Formula	Case	Method	Remark	Intensity-weighted mean harmonic frequency [cm^-1]
low-cristobalite SiO₂(101) (single-silanol coverage: 4.9 nm⁻²)	band of the O-H stretch of OH bonded to Si (the lower in wavenumber of 2 such; 2 modes per cell) at the reacting site after the step O-HfCl3* + Me2NNH2 → O-HfCl2(NHNMe2)* + HCl (earlier: HfCl4 binds at O-H and loses Cl as HCl), 1.6 nm² cell	rev-vdW-DF2	such values missed their lab check in r2SCAN+rVV10; the product may have lower forms	3665